Within B2GP-PLYP-D3(BJ)//ωB97X-D3(BJ), the gas-phase ion-pair formation e⁻ + Sc(NH2)(OiPr)2 → Sc(NH2)(OiPr)⁺ + OiPr⁻ + e⁻ (remark: not checked against measurements) is found to have a thermochemical threshold energy at 0 K of 9.03 eV.
the gas-phase dissociative electron attachment e⁻ + Se(NH2)(OtBu) → Se(NH2)⁻ + OtBu was studied in B2GP-PLYP-D3(BJ)//ωB97X-D3(BJ) (remark: not checked against measurements), where its thermochemical threshold energy at 0 K equals 1.01 eV.